Simulation summary

* trigonal SrGeCO (space group P3m1): PBE+D3(BJ) calculated band gap 0.93 eV